DFT results

monoclinic Ta2ReS6 (Cm) by optB86b-vdW => energy of formation -1.03 eV per atom